Simulation summary

| formula | symmetry | case | theory | remark | result | observed |
|---|---|---|---|---|---|---|
| NaLiTeO₄ | I4̄ | +2.4% uniaxial strain along [110] | HSE06 | - | mass per unit volume 3.167 g/cm^3; mean distance to the closest neighbouring atom 1.916 Å; minimum first-shell coordination distance d_min of Te 1.811 Å; first-shell Te bond distance (max.) 1.812 Å; average strain perpendicular to the loading direction -1.023 % | - |
| AlIn₂BNP₃ | Cm | - | r2SCAN | - | mass per unit volume 4.329 g/cm^3; mean distance to the closest neighbouring atom 2.038 Å; cell length a 11.93 Å; unit-cell edge length b 3.698 Å; c-axis length 6.569 Å; conventional unit-cell parameter β 97.80 deg | - |
| CdCo₃O₄ | P4̄m2 | - | r2SCAN | not the ground state | mass per unit volume 5.763 g/cm^3; mean distance to the closest neighbouring atom 1.998 Å; cell length a 3.339 Å; c-axis length 9.131 Å; average of the 4 shortest interatomic distances from the Co site 1.972 Å | - |
| PtPdAgZn | Pmmm | - | r2SCAN | - | mass per unit volume 13.02 g/cm^3; mean distance to the closest neighbouring atom 2.726 Å; cell length a 3.741 Å; unit-cell edge length b 3.967 Å; c-axis length 4.081 Å; average of the 12 shortest interatomic distances from the Zn site 2.780 Å | - |
| ordered MgTe₀.₂₅S₀.₇₅ | P4̄3m | - | r2SCAN | - | mass per unit volume 2.660 g/cm^3; mean distance to the closest neighbouring atom 2.511 Å; cell length a 5.852 Å; mean interatomic distance between tellurium and its 4 nearest neighbouring atoms 2.700 Å; mean interatomic distance between sulfur and its 4 nearest neighbouring atoms 2.484 Å | - |
| Ti₃Te₂ | I4/mmm | - | r²SCAN+D3(BJ) | - | mass per unit volume 6.151 g/cm^3; mean distance to the closest neighbouring atom 2.800 Å; cell length a 3.501 Å; c-axis length 17.57 Å; average first-shell bond length around the Ti site 3.021 Å | - |
| Cs2NaAlF6 | Fm-3m | - | r2SCAN | - | mass per unit volume 4.511 g/cm^3; mean distance to the closest neighbouring atom 2.142 Å; cell length a 8.585 Å; average of the 12 shortest interatomic distances from the Cs site 3.051 Å | a = 8.628 Å (cubic elpasolite, high-pressure form) |
| Si3GeO8 | Pmmm | - | r2SCAN | - | mass per unit volume 4.827 g/cm^3; mean distance to the closest neighbouring atom 1.780 Å; cell length a 2.719 Å; unit-cell edge length b 5.989 Å; c-axis length 6.018 Å; average of the 6 shortest interatomic distances from the Si site 1.792 Å | - |
| Y₃Zn₂CdIn₆ | C2/m | - | r2SCAN | - | mass per unit volume 7.243 g/cm^3; mean distance to the closest neighbouring atom 3.151 Å; cell length a 11.05 Å; unit-cell edge length b 6.392 Å; c-axis length 7.781 Å; conventional unit-cell parameter β 90.01 deg | - |
| Cd₃HgSeTe₃ | R3m | - | r2SCAN | - | mass per unit volume 6.158 g/cm^3; mean distance to the closest neighbouring atom 2.776 Å; cell length a 4.570 Å; c-axis length 44.70 Å; average of the 4 shortest interatomic distances from the Hg site 2.787 Å | - |
| V8Te3Se | I4mm | - | r²SCAN+D3(BJ) | - | mass per unit volume 6.884 g/cm^3; mean distance to the closest neighbouring atom 2.614 Å; cell length a 4.509 Å; c-axis length 20.63 Å; mean interatomic distance between selenium and its 5 nearest neighbouring atoms 2.527 Å; mean interatomic distance between tellurium and its 5 nearest neighbouring atoms 2.770 Å | - |
| Cs₂PdSe₂ | Immm | - | r2SCAN | - | mass per unit volume 5.388 g/cm^3; mean distance to the closest neighbouring atom 2.976 Å; cell length a 3.861 Å; unit-cell edge length b 7.893 Å; c-axis length 10.72 Å; average of the 2 shortest interatomic distances from the Se site 2.516 Å | - |
| Cd2Mg2SeTe3 | R3m | - | r2SCAN | - | mass per unit volume 4.645 g/cm^3; mean distance to the closest neighbouring atom 2.745 Å; cell length a 4.531 Å; c-axis length 44.35 Å; average of the 4 shortest interatomic distances from the Mg site 2.787 Å | - |
| YAgAu2 | I4/mmm | - | r2SCAN | - | mass per unit volume 12.13 g/cm^3; mean distance to the closest neighbouring atom 2.973 Å; cell length a 4.855 Å; c-axis length 6.863 Å; average of the 12 shortest interatomic distances from the Ag site 3.126 Å | - |
| Cu₃Te | Pm3̄m | - | PBEsol | - | mass per unit volume 9.062 g/cm^3; mean distance to the closest neighbouring atom 2.742 Å; cell length a 3.878 Å; average of the 12 shortest interatomic distances from the Cu site 2.742 Å | - |
| MgCd₂Se₂Te | Imm2 | - | HSE06 | - | mass per unit volume 4.893 g/cm^3; mean distance to the closest neighbouring atom 2.639 Å; cell length a 4.414 Å; unit-cell edge length b 13.20 Å; c-axis length 6.231 Å; average of the 4 shortest interatomic distances from the Cd site 2.712 Å | - |